Simulation summary

[r2SCAN+rVV10 with HSE06 band edges] ScAlO₃(110) with a TiSi₂(010) (Fddd) overlayer (remark: this method failed a lab check: a barrier's change between two metals on one substrate): Ec − EF at the interface = 3.14 eV, EF − Ev at the interface = 3.39 eV
[r2SCAN] Au₃Pa in Fm3̄m, cubic, (111) facet: E_surf = 1.15 J/m2
[r2SCAN+rVV10] Fm-3m Co2FeAl(111) on R-3m SmSI(0001): shortest distance across the interface = 2.69 Å, interface dipole barrier = 0.179 eV
[r2SCAN with hybrid band edges] amorphous Al₀.₉Hf₀.₁O₁.₁₃N₀.₂₈ in contact with GaN (remark: a learned potential made the glass; this method failed a lab check: barrier for electrons): electron tunneling barrier = 1.95 eV